Calculated properties

an O vacancy near the interface of SiO2 on Si0.75Ge0.25(001) strained to Si, 2.0 Å into the amorphous SiO2 from interface 1, total charge 0, reaction: Si-Si + H2 → Si-H + H-Si; HSE06 + transition-state theory with a kT/h prefactor (remark: one path at one site in one model; may include a change elsewhere in the stack; not checked against measurements); base-10 logarithm of the reverse rate constant (s⁻¹) including zero-point energy at 125 °C -17.1; base-10 logarithm of the reverse rate constant (s⁻¹) including zero-point energy at 400 °C -4.6
near-interface Si dangling-bond defect backed by one Si and two O in SiO2 on Si(110), 1.4 Å into the amorphous SiO2 from interface 1, total charge 0, reaction: Si-H + H2O → Si-OH + H2; HISS + transition-state theory with a kT/h prefactor (remark: one path at one site in one model; the products have a lower arrangement; not checked against measurements); base-10 logarithm of the reverse rate constant (s⁻¹) including zero-point energy at 125 °C -12.0; base-10 logarithm of the reverse rate constant (s⁻¹) including zero-point energy at 400 °C -1.6
Si2N2O on Si(001), Si dangling bond (backed by three Si, a centre of the Pb family) near the interface, 0.8 Å into the Si from interface 1, total charge 0, reaction: Si-H + HF → Si-F + H2; HSE06 + transition-state theory with a kT/h prefactor (remark: one path at one site in one model; an end point may not be fully relaxed; more than one step, with one saddle converged; not checked against measurements); base-10 logarithm of the reverse rate constant (s⁻¹) including zero-point energy at 125 °C -2.9; base-10 logarithm of the reverse rate constant (s⁻¹) including zero-point energy at 400 °C 3.8
host O atom near the interface of a-SiO2 on a-InGaZnO4 (model 2), 3.4 Å into the amorphous InGaZnO4 from interface 2, total charge +1, reaction: O-H → H on another O, sought towards the channel's middle; r2SCAN + transition-state theory with a kT/h prefactor (remark: one path at one site in one model; the products have a lower arrangement; not checked against measurements); base-10 logarithm of the reverse rate constant (s⁻¹) including zero-point energy at 125 °C 1.3; base-10 logarithm of the reverse rate constant (s⁻¹) including zero-point energy at 400 °C 6.3
O vacancy near the amorphous HfO2/amorphous InGaZn4O7 interface, 6.6 Å into the amorphous InGaZn4O7 from interface 2, total charge +1, reaction: H in the O vacancy → the vacancy + H on a nearby anion; HISS + transition-state theory with a kT/h prefactor (remark: one path at one site in one model; an end point may not be fully relaxed; the products have a lower arrangement; not checked against measurements); base-10 logarithm of the reverse rate constant (s⁻¹) including zero-point energy at 125 °C 2.4; base-10 logarithm of the reverse rate constant (s⁻¹) including zero-point energy at 400 °C 6.9
a Si dangling bond (backed by three Si) near the interface of HfO2/SiO2 on Si(001), 0.6 Å into the Si from interface 4, the lower (001) face of Si against SiO2, total charge 0, reaction: Si• + HF → Si-F + H; LC-ωPBE + transition-state theory with a kT/h prefactor (remark: one path at one site in one model; the released atom ends up bonded, not free; not checked against measurements); base-10 logarithm of the reverse rate constant (s⁻¹) including zero-point energy at 125 °C -5.7; base-10 logarithm of the reverse rate constant (s⁻¹) including zero-point energy at 400 °C 2.1
an O vacancy near the interface of Al2O3 on cation-terminated In0.5Ga0.5As(001), 0.1 Å into the In0.5Ga0.5As from interface 1, the upper cation-terminated (001) face of In0.5Ga0.5As against Al2O3, total charge 0, reaction: the O vacancy + H2 → 2 H on its cations; RPBE + transition-state theory with a kT/h prefactor (remark: one path at one site in one model; an end point may not be fully relaxed; the path dips below its end; not checked against measurements); base-10 logarithm of the reverse rate constant (s⁻¹) including zero-point energy at 125 °C 5.2; base-10 logarithm of the reverse rate constant (s⁻¹) including zero-point energy at 400 °C 8.6
dangling bond of Ge3≡Ge• type near the Ge(001)/GeO2 interface, 0.9 Å into the Ge from interface 1, total charge 0, reaction: Ge-H + H2O → Ge-OH + H2; HISS + transition-state theory with a kT/h prefactor (remark: one path at one site in one model; the products have a lower arrangement; not checked against measurements); base-10 logarithm of the reverse rate constant (s⁻¹) including zero-point energy at 125 °C 2.6; base-10 logarithm of the reverse rate constant (s⁻¹) including zero-point energy at 400 °C 7.1
Si dangling bond (back-bonded to two Ge and one O) near the HfO2/SiO2/Si0.75Ge0.25(001) interface with Si0.75Ge0.25 strained to Si, 0.4 Å into the Si0.75Ge0.25 from interface 4, the lower (001) face of Si0.75Ge0.25 against SiO2, total charge -1, reaction: Si-H → bare Si + H in a nearby bond; HISS + transition-state theory with a kT/h prefactor (remark: one path at one site in one model; the bonds that change differ from those named; the same calculation in HSE06 missed its lab check); base-10 logarithm of the reverse rate constant (s⁻¹) including zero-point energy at 125 °C 3.7; base-10 logarithm of the reverse rate constant (s⁻¹) including zero-point energy at 400 °C 7.7
N-vacancy defect near the interface between Si3N4 and Si(001), 2.1 Å into the amorphous Si3N4 from interface 1, total charge +2, reaction: H in the N vacancy → the vacancy + H on a nearby anion; HISS + transition-state theory with a kT/h prefactor (remark: one path at one site in one model; more than one step, with one saddle converged; the products have a lower arrangement; not checked against measurements); base-10 logarithm of the reverse rate constant (s⁻¹) including zero-point energy at 125 °C 2.4; base-10 logarithm of the reverse rate constant (s⁻¹) including zero-point energy at 400 °C 6.9
C3≡Si• dangling bond near the Al2O3/4H-SiC(0001) interface, 0.9 Å into the 4H-SiC from interface 1, the Si face, (0001), of 4H-SiC against Al2O3, total charge +1, reaction: among the atoms of Si-H + H in a bond of the channel, a step that breaks C-H, Si-H and Al-O and forms O-H; HISS + transition-state theory with a kT/h prefactor (remark: one path at one site in one model; a more direct path may be much lower; an end point may not be fully relaxed; more than one step, with one saddle converged; the path dips below its end; not checked against measurements); base-10 logarithm of the reverse rate constant (s⁻¹) including zero-point energy at 125 °C -7.7; base-10 logarithm of the reverse rate constant (s⁻¹) including zero-point energy at 400 °C 1.0
three-Ga-backed N dangling-bond trap near Si₃N₄ on polar-face GaN, 0.9 Å into the GaN from interface 2, the N face, (000-1), of GaN against Si3N4, total charge 0, reaction: N• + H2 → N-H + H; r2SCAN + transition-state theory with a kT/h prefactor (remark: one path at one site in one model; the released atom ends up bonded, not free; not checked against measurements); base-10 logarithm of the reverse rate constant (s⁻¹) including zero-point energy at 125 °C 1.0; base-10 logarithm of the reverse rate constant (s⁻¹) including zero-point energy at 400 °C 6.1
threefold-coordinated C atom with one dangling bond and three Si neighbours, near the interface between SiO2 and the polar (0001) and (000-1) faces of 4H-SiC (model no. 4), 0.8 Å into the 4H-SiC from interface 2, the C face, (000-1), of 4H-SiC against SiO2, total charge 0, reaction: C• + H2 → C-H + H; r2SCAN + transition-state theory with a kT/h prefactor (remark: one path at one site in one model; the products have a lower arrangement; the same calculation in HSE06 missed its lab check); base-10 logarithm of the reverse rate constant (s⁻¹) including zero-point energy at 125 °C 8.4; base-10 logarithm of the reverse rate constant (s⁻¹) including zero-point energy at 400 °C 10.5
a regular Si-Si bond near the interface of SiO2 on Si0.5Ge0.5(001) strained to Si, 1.6 Å into the Si0.5Ge0.5 from interface 1, total charge 0, reaction: Si-Si + H2 → Si-H + H-Si; RPBE + transition-state theory with a kT/h prefactor (remark: one path at one site in one model; not checked against measurements); base-10 logarithm of the reverse rate constant (s⁻¹) including zero-point energy at 125 °C -2.5; base-10 logarithm of the reverse rate constant (s⁻¹) including zero-point energy at 400 °C 4.0
O vacancy near the amorphous Al2O3/amorphous In3GaZn2O8 interface, 6.7 Å into the amorphous In3GaZn2O8 from interface 2, total charge +2, reaction: H in the O vacancy + H on a nearby anion → the vacancy + H2; HSE06 + transition-state theory with a kT/h prefactor (remark: one path at one site in one model; an end point may not be fully relaxed; the end differs between HSE06 and r2SCAN; not checked against measurements); base-10 logarithm of the reverse rate constant (s⁻¹) including zero-point energy at 125 °C 7.5; base-10 logarithm of the reverse rate constant (s⁻¹) including zero-point energy at 400 °C 9.9
V_O near the Al2O3/GaN(0001) interface, 2.7 Å into the amorphous Al2O3 from interface 1, the Ga face, (0001), of GaN against Al2O3, total charge 0, reaction: the O vacancy + H2 → 2 H on its cations; r2SCAN + transition-state theory with a kT/h prefactor (remark: one path at one site in one model; not checked against measurements); base-10 logarithm of the reverse rate constant (s⁻¹) including zero-point energy at 125 °C -8.3; base-10 logarithm of the reverse rate constant (s⁻¹) including zero-point energy at 400 °C 0.6
gallium dangling bond back-bonded to three nitrogen atoms near the interface of Al2O3 with the (0001) surface of Al0.25Ga0.75N, 0.9 Å into the Al0.25Ga0.75N from interface 1, the Ga face, (0001), of Al0.25Ga0.75N against Al2O3, total charge 0, reaction: Ga• + HF → Ga-F + H; r2SCAN+rVV10 + transition-state theory with a kT/h prefactor (remark: one path at one site in one model; the released atom ends up bonded, not free; not checked against measurements); base-10 logarithm of the reverse rate constant (s⁻¹) including zero-point energy at 125 °C 5.2; base-10 logarithm of the reverse rate constant (s⁻¹) including zero-point energy at 400 °C 8.6
oxygen atom at a regular site near the amorphous Al2O3/amorphous InGa3Zn2O8 interface, 0.7 Å into the amorphous Al2O3 from interface 1, total charge +1, reaction: O-H → H on another O, sought towards the channel's middle; HISS + transition-state theory with a kT/h prefactor (remark: one path at one site in one model; not checked against measurements); base-10 logarithm of the reverse rate constant (s⁻¹) including zero-point energy at 125 °C -7.1; base-10 logarithm of the reverse rate constant (s⁻¹) including zero-point energy at 400 °C 1.3
regular O atom near the interface of amorphous Al2O3 on ZnO(11-20), 1.3 Å into the amorphous Al2O3 from interface 2, total charge +1, reaction: O-H → H on another O, sought towards the channel's middle; HISS + transition-state theory with a kT/h prefactor (remark: one path at one site in one model; not checked against measurements); base-10 logarithm of the reverse rate constant (s⁻¹) including zero-point energy at 125 °C 7.6; base-10 logarithm of the reverse rate constant (s⁻¹) including zero-point energy at 400 °C 10.0
an O vacancy near the interface of amorphous HfO2 on monolayer WS2, 3.2 Å into the amorphous HfO2 from interface 1, total charge +1, reaction: H in the O vacancy → the vacancy + H on a nearby anion; HSE06+D3(BJ) + transition-state theory with a kT/h prefactor (remark: one path at one site in one model; the products have a lower arrangement; not checked against measurements); base-10 logarithm of the reverse rate constant (s⁻¹) including zero-point energy at 125 °C 8.8; base-10 logarithm of the reverse rate constant (s⁻¹) including zero-point energy at 400 °C 10.7
O vacancy near the amorphous HfO2/amorphous In2O3 interface, 2.6 Å into the amorphous In2O3 from interface 2, total charge 0, reaction: the O vacancy + H2 → 2 H on its cations; r2SCAN+rVV10 + transition-state theory with a kT/h prefactor (remark: one path at one site in one model; may include a change elsewhere in the stack; not checked against measurements); base-10 logarithm of the reverse rate constant (s⁻¹) including zero-point energy at 125 °C -0.3; base-10 logarithm of the reverse rate constant (s⁻¹) including zero-point energy at 400 °C 5.3
O vacancy near the amorphous HfO2/amorphous InGaZnO4 interface, 2.0 Å into the amorphous InGaZnO4 from interface 2, total charge +2, reaction: H in the O vacancy + H on a nearby anion → the vacancy + H2; HISS + transition-state theory with a kT/h prefactor (remark: one path at one site in one model; an end point may not be fully relaxed; may include a change elsewhere in the stack; a higher saddle may be missing; not checked against measurements); base-10 logarithm of the reverse rate constant (s⁻¹) including zero-point energy at 125 °C 1.6; base-10 logarithm of the reverse rate constant (s⁻¹) including zero-point energy at 400 °C 6.4
a regular O atom near the interface of amorphous Al2O3 on amorphous InGaZnO4, 1.6 Å into the amorphous InGaZnO4 from interface 2, total charge +1, reaction: O-H → H on another O, sought towards the channel's middle; r2SCAN + transition-state theory with a kT/h prefactor (remark: one path at one site in one model; an end point may not be fully relaxed; may include a change elsewhere in the stack; the products have a lower arrangement; not checked against measurements); base-10 logarithm of the reverse rate constant (s⁻¹) including zero-point energy at 125 °C 8.8; base-10 logarithm of the reverse rate constant (s⁻¹) including zero-point energy at 400 °C 10.7
intact Zn–O bond near the amorphous Al2O3/amorphous InGaZn4O7 interface, 0.1 Å into the amorphous InGaZn4O7 from interface 2, total charge 0, reaction: Zn-O + H2O → Zn-OH + H-O; RPBE + transition-state theory with a kT/h prefactor (remark: one path at one site in one model; the bonds that change differ from those named; an end point may not be fully relaxed; more than one step, with one saddle converged; the path dips below its end; not checked against measurements); base-10 logarithm of the reverse rate constant (s⁻¹) including zero-point energy at 125 °C 0.7; base-10 logarithm of the reverse rate constant (s⁻¹) including zero-point energy at 400 °C 5.9